crystal; space group; method; volume per atom [A^3/atom]
MgCd3Se2Te2; P3m1; PET-OMat-S (machine-learned potential); 33